crystal & symmetry & case & theory & E_surf [J/m2] \\
\hline
CaC₂ & P2, monoclinic & (010) surface plane & r²SCAN & 0.6 \\